* bare Mo(110), surface Mo atom (bonded to 10 Mo, and to N of the adsorbate; 0.1 Å above the adsorbate-free surface's top heavy atom; one of 3 alike) beside the adsorbed product of the step Hf(NMe2)4 → Hf(NMe2)3* + NMe2*, coverage 0.89 per nm²: r2SCAN on r2SCAN+rVV10 geometries (remark: the product may have lower forms) ground-state Bader charge of Mo 0.24 e, final-state Bader charge of Mo, including the core-hole charge -0.20 e